Computed values

r2SCAN+rVV10 run on wurtzite cadmium selenide, N interstitial (N_i) finished: closest nitrogen–selenium distance, charge state 0 = 1.83 Å
CCSD(T)//PBE0-D3(BJ) run on the gas-phase reaction Se(NHtBu)2 → Se(NHtBu) + NHtBu (remark: not checked against measurements) finished: bond dissociation enthalpy at 298 K = 209.6 kJ mol⁻¹
B3LYP-D4/C-PCM with no outer waters run on monocation [ZrCl3(H2O)4]⁺ in water solution, pent. bipyramidal, mult. = 1 finished: O–H bond length for the most positively charged H = 0.973 Å, zero-point vibrational energy (ZPVE) = 269.3 kJ mol⁻¹, ligancy of Zr = 7
scalar-relativistic PBE0 run on an isolated pair of neutral Be and F atoms, lowest electronic state found, head-on collision, by centre-of-mass energy (remark: not checked against measurements) finished: classical turning point at 1000 eV = 0.1894 Å, classical turning point at 3000 eV = 0.0984 Å
r2SCAN+rVV10 on rev-vdW-DF2 geometries run on bare (111)-oriented copper surface, ordered monolayer of the alkyne C14H26 (R-C≡CH → RCC* + ½ H2, R = dodecyl), packing density 3.64 molecules/nm², 1 per supercell (remark: not checked against measurements) finished: average reaction energy per adsorbate (uncoated surface and gas as reference, negative = favourable) = -1.97 eV, substrate work function before coating = 4.95 eV
HSE06 on r2SCAN geometries run on amorphous oxide with a metal composition of In:Ga:Zn = 1:1:2, O atom (bonded to 1 Ga and 2 Zn at 1.81 to 1.96 Å), sample 2, generated by quenching, no defect introduced (remark: such values missed their lab check; a learned potential made the glass) finished: C_Q (e²qQ/h) of ¹⁷O = 5.02 MHz
r2SCAN+rVV10 run on unsupported 6-cation-layer (100) slab cleaved from ferroelectric o-HfO2 (Pca21), c-axis polarization, 1 H2O added to each side of the slab, in-plane cell area 25 Å² (remark: not checked against measurements) finished: average metal–oxygen bond distance for surface O bonded to 2 cations = 1.99 Å, average Bader charge of surface O_2c = -1.25 e, average metal–oxygen bond distance for surface O bonded to 3 cations = 2.13 Å, average Bader charge of surface O_3c = -1.35 e, mean d(M–OH) for surface OH bonded to 2 cations = 2.14 Å, mean Bader charge qB of surface OH species shared by 2 metal centres = -0.67 e
HISS run on rutile titanium dioxide, substitutional Ag impurity at the Ti site (Ag_Ti), net spin moment: 0 μB for charge +1, 1 μB for charge 0 (remark: the same atoms are lower as another defect; depends on the cell's size; the host also self-traps holes; such values missed their lab check) finished: vertical excitation energy from the VBM to the defect level, initial charge state +1 = 1.99 eV
HSE06 on r2SCAN geometries run on amorphous InGaZnO4 of low density (5.24 g/cm³), O atom (bonded to 3 In and 1 Zn; 2.53 Å from the defect) at an O vacancy holding one H (charge +1; as H on metal; the missing O was bonded to 2 In and 2 Zn; nearest metals In at 2.0 Å, Zn at 2.2 Å, In at 2.2 Å, Zn at 2.3 Å and Ga at 3.4 Å) (remark: such values missed their lab check; a learned potential made the glass) finished: C_Q (e²qQ/h) of ¹⁷O = 2.33 MHz
transition-state theory on optB88-vdW//r2SCAN+rVV10 run on amorphous Si3N4 with 4.3 NH2 and 4.3 NH per nm², reaction RuO4 → RuO4* (in which the surface's Si-N bond parts) at a full inhibitor layer of pivalic acid (bound by tBuCOOH + NH2* → C5H9O2* + NH3; 3.4 per nm²), less one molecule per cell,, 1.16 nm² cell, gas at 10 Pa (remark: not checked against measurements; from a constrained structure, not a true saddle; its edge-sharing tetrahedra may be unusually reactive; one patch of a glass that a learned potential made; the slab has a lower form; with estimated vibrations) finished: log10[k(250 °C)/s⁻¹] for the adsorbed precursor state reacting = -51.1
transition-state theory on optB88-vdW//r2SCAN+rVV10 run on Mo (110), bare, reaction Ru(tmm)(CO)3 → C7H5O3Ru* + H* (by C-H scission; Ru(tmm)(CO)3 = tricarbonyl(trimethylenemethane)ruthenium) at a full inhibitor layer of acetic acid (bound by AcOH → C2H3O* + O* + ½ H2; 3.9 per nm²), less one molecule per cell,, 1.54 nm² periodic slab, gas held at 10 Pa (remark: not checked against measurements; with estimated vibrations) finished: Arrhenius activation energy Ea with the adsorbed state as initial state, T = 250 °C = 0.98 eV, log10[k(250 °C)/s⁻¹] for the adsorbed precursor state reacting = 3.7, log10 γ (γ = reaction probability per collision) at 250 °C = -9.3
DFT (LDA) run on Ce-substituted Pca2₁ Hf0.5Zr0.5O2, 6.25% of cation sites, fully relaxed, single Hf15Zr15Ce2O64 SQS (remark: not checked against measurements) finished: mean electronic dielectric constant = 5.50